According to r²SCAN, a Ga atom (bonded to 4 O; 3.26 Å from the defect) at an O vacancy holding one H (charge +1; as H on metal; the missing O was bonded to 1 Ga and 2 Zn; nearest metals Ga at 1.8 Å, Zn at 2.1 Å, Zn at 2.8 Å, In at 3.1 Å and Ga at 3.7 Å) in low-density amorphous InGaZnO4 (4.75 g/cm³) (remark: not checked against measurements; a learned potential made the glass; without the cell's charged background, about 0.2 eV higher per unit of positive charge; with the core hole its sign may differ) has an initial-state gallium 1s core-electron binding energy minus its mean value in the film without defects of 0.78 eV and an initial-state gallium 1s core-electron binding energy minus that of the same atom without the defect of 0.12 eV.